r2SCAN gives Ag3Y3Ge2Si (#189) a field gradient Vzz (Y) of 3.09 ×10²¹ V/m², a field gradient's asymmetry (Y) of 0.55, a field gradient Vzz (Ag) of 0.42 ×10²¹ V/m², a field gradient's asymmetry (Ag) of 0.54, a field gradient Vzz (Ge) of -7.78 ×10²¹ V/m² and a field gradient's asymmetry (Ge) of 0.00.
r2SCAN gives AuInSn (P-1) a field gradient Vzz (In) of 9.03 ×10²¹ V/m², a field gradient's asymmetry (In) of 0.79, a quadrupole coupling size (In) of 169 MHz, a highest NQR line (In) of 26.6 MHz, a field gradient Vzz (Sn) of -3.64 ×10²¹ V/m² and a field gradient's asymmetry (Sn) of 0.98.